Calculated properties

Q: What does r2SCAN give for calcite-type GaBO3 in R-3c?
A: The theoretical density is 4.96 g/cm³, the formation energy ΔEcp relative to the most competing phases is -29 meV per atom and the crystal binding energy relative to isolated atoms is 5.82 eV/atom.

Task: estimate the HSE06 result for triclinic W12Al7TlO48 in P1, triclinic.
Answer: theoretical electronic band gap 4.84 eV